First-principles data

formula & case & method & remark & result \\
\hline
Mo in place of one Al atom 5.4 Å below the Al-terminated Al3Ti(110) surface & - & BEEF-vdW on rescaled rev-vdW-DF2 geometries & the same calculation in rev-vdW-DF2 missed its lab check on pure metals & Mo_Al defect formation energy with chemical potentials from solid Mo and solid Al 1.25 eV \\
low-density a-InGaZnO4 model with ρ = 5.53 g·cm⁻³ & Ga atom (bonded to 4 O; 3.93 Å from the defect) at an O vacancy holding one H (charge -1; as H on metal; the missing O was bonded to 2 In and 1 Zn; nearest metals Zn at 1.7 Å, In at 1.7 Å, In at 2.3 Å, Zn at 3.2 Å and In at 3.3 Å) & r²SCAN & such values missed their lab check; a learned potential made the glass; metals trap two of the electrons, and in HSE06 such forms are almost never as stable as charge +1 & gallium-71 quadrupolar coupling C_Q 15.2 MHz; quadrupole asymmetry parameter η 0.86 \\